First-principles data

Formula; Case; Method; Smallest distance between an aluminum atom and any molybdenum atom [Å]; Bader charge on the aluminum solute [e]; Segregation-induced normal expansion of the grain boundary, relative to the undecorated boundary [Å]
Al at the Σ19 (116)[1-10] symmetric tilt grain boundary in bcc Mo; substituting for Mo, 3.27 solute atoms per nm²; r²SCAN; 2.55; 1.28; -0.20